[DFT-HSE06] BiCdO2Cl in I4mm: calculated band gap = 2.5 eV